Simulation summary

Cs2Bi2O5 (No. 1) | HSE | calculated band gap: 2.57 eV
CoMoN2 (No. 186) | r²SCAN | calculated band gap: 0.00 eV
HfZrCSe (No. 187) | r²SCAN | calculated band gap: 0.00 eV
Ti4NiAg (Cmmm), on the lattice of Ti4PdAg | HISS+SOC | calculated band gap: 0.00 eV